{"formula": "SnInAgCu", "sg": "#156", "case": "biaxially strained by +2% in the (10-10) plane", "xc": "MACE-MPA-0 (machine-learned potential)", "energy relative to the unstrained cell [meV/atom]": 3.577, "mean in-plane stress, positive in tension [GPa]": 1.252}